With WC, we obtain for V2Ru (C2/m) a near-Fermi-level density of states (DOS, window half-width ≈ 0.4 eV) of 0.805 states/eV per atom.